formula & case & functional & remark & result \\
\hline
AbC–AccA-stacked antiparallel van der Waals heterobilayer of GaSe-type AlSe on PtSe$_2$ & bottom-up stacking notation, uppercase anions, strained into a commensurate 1×1 cell & rev-vdW-DF2 & not checked against measurements & valence band edge referenced to the upper vacuum level -5.441 eV; conduction band edge with respect to the vacuum level above the slab -4.271 eV \\
monolayer HfS2 on a polar monolayer of CuInP2Se6 & √3×√3 on 1×1 cells, rotated by 30°, the polar layer strained to fit, the polar layer's dipole towards HfS2, which lies on its side with the Cu & optB86b-vdW & not checked against measurements; rough, as the gap is nearly or fully closed & valence band edge referenced to the upper vacuum level -5.414 eV; conduction band edge with respect to the vacuum level above the slab -5.308 eV \\
AbC AbC-stacked parallel bilayer of CdI$_2$-structured ZnBr$_2$ on SnSe$_2$ & bottom-up stacking notation, uppercase anions, strained into a commensurate 1×1 cell & DFT (LDA) & not checked against measurements & valence band edge referenced to the upper vacuum level -5.840 eV; conduction band edge with respect to the vacuum level above the slab -5.190 eV \\
bilayer of GaSe-type Ga2SSe (S-Ga-Ga-Se from the bottom) on GaS in AbbA BaaB stacking & bottom-up stacking notation, uppercase anions, strained into a commensurate 1×1 cell & HSE06 on r2SCAN+rVV10 geometries & not checked against measurements & energy of the top of the valence band measured from the vacuum level on the upper side, at 0.14 of the distance from Γ to K -6.230 eV; layer 1 contribution to the VBM (layers counted from the bottom) 51 %; layer 2 contribution to the VBM (layers counted from the bottom) 49 %; E$_C$(M) − E$_{vac}$,top -3.457 eV; share of the CBM partial charge density in layer 1 from the bottom 61 %; share of the CBM partial charge density in layer 2 from the bottom 39 % \\
antiparallel bilayer of GaSe-type AlSe on GaSe in AbbA CbbC stacking & bottom-up stacking notation, uppercase anions, strained into a commensurate 1×1 cell & DFT (LDA) & not checked against measurements & valence band edge referenced to the upper vacuum level -5.637 eV; conduction band edge with respect to the vacuum level above the slab -4.196 eV \\
PtSSe (Se/Pt/S, bottom to top) atop monolayer ZrS$_2$, AbC AcB stacking & bottom-up stacking notation, uppercase anions, strained into a commensurate 1×1 cell & rev-vdW-DF2 with spin-orbit coupling & not checked against measurements & energy of the top of the valence band measured from the vacuum level on the upper side, at 0.41 of the distance from Γ to K -6.437 eV; layer 1 contribution to the VBM (layers counted from the bottom) 1 %; layer 2 contribution to the VBM (layers counted from the bottom) 99 %; E$_C$(M) − E$_{vac}$,top -6.177 eV; share of the CBM partial charge density in layer 1 from the bottom 99 %; share of the CBM partial charge density in layer 2 from the bottom 1 % \\
bilayer of GaSe-type Ga2SSe (S-Ga-Ga-Se from the bottom) on PtSe2 in AbC AccA stacking & bottom-up stacking notation, uppercase anions, strained into a commensurate 1×1 cell & rev-vdW-DF2 with spin-orbit coupling & not checked against measurements & energy of the top of the valence band measured from the vacuum level on the upper side, at 0.21 of the distance from Γ to K -5.227 eV; layer 1 contribution to the VBM (layers counted from the bottom) 84 %; layer 2 contribution to the VBM (layers counted from the bottom) 16 %; conduction band edge position E$_c$ relative to the upper vacuum level, at 0.48 of the way from the zone center to M -4.115 eV; share of the CBM partial charge density in layer 1 from the bottom 94 %; share of the CBM partial charge density in layer 2 from the bottom 6 % \\
bilayer MoSSe with the S–S interface (Se–Mo–S/S–Mo–Se) and AbA BcB stacking & under 1 GPa of vertical compressive stress, atomic planes lettered upward, capitals mark anions & rev-vdW-DF2 & not checked against measurements & valence band edge referenced to the upper vacuum level -4.793 eV; conduction band edge with respect to the vacuum level above the slab -3.979 eV \\
CdI$_2$-type ZnBr$_2$ layer stacked antiparallel on SnS$_2$ in the AbC AcB configuration & bottom-up stacking notation, uppercase anions, strained into a commensurate 1×1 cell & HSE06 on r2SCAN+rVV10 geometries & not checked against measurements & valence band maximum at 0.32 of the way from Γ to M relative to the upper vacuum level -7.384 eV; layer 1 contribution to the VBM (layers counted from the bottom) 98 %; layer 2 contribution to the VBM (layers counted from the bottom) 2 %; E$_C$(M) − E$_{vac}$,top -4.901 eV; share of the CBM partial charge density in layer 1 from the bottom 99 %; share of the CBM partial charge density in layer 2 from the bottom 1 % \\
AbC AbC-stacked parallel bilayer of CdI$_2$-structured ZnCl$_2$ on PtS$_2$ & bottom-up stacking notation, uppercase anions, strained into a commensurate 1×1 cell & HSE06 on r2SCAN+rVV10 geometries & not checked against measurements & energy of the top of the valence band measured from the vacuum level on the upper side, at 0.50 of the distance from Γ to K -6.874 eV; layer 1 contribution to the VBM (layers counted from the bottom) 98 %; layer 2 contribution to the VBM (layers counted from the bottom) 2 %; conduction band edge position E$_c$ relative to the upper vacuum level, at 0.46 of the way from the zone center to M -4.202 eV; share of the CBM partial charge density in layer 1 from the bottom 99 %; share of the CBM partial charge density in layer 2 from the bottom 1 % \\
bilayer of H-WSTe (Te-W-S from the bottom) on H-WSTe (S-W-Te from the bottom) in AbA CbC stacking & atomic planes listed from the bottom, A/B/C for anions and a/b/c for cations & rev-vdW-DF2 & not checked against measurements & valence band edge referenced to the upper vacuum level -5.939 eV; conduction band edge with respect to the vacuum level above the slab -4.818 eV \\
SnS-type Si$_2$STe monolayer, SiS side up and SiTe side down & relaxed from a polar initial structure & r2SCAN+rVV10 & not checked against measurements; another form is lower than the polar one & minus the ionization energy referenced to the upper vacuum level, with the VBM 0.78 of the way from Γ toward X -4.698 eV; conduction band minimum relative to the vacuum above (at 0.11 of the way from Y to S) -3.712 eV \\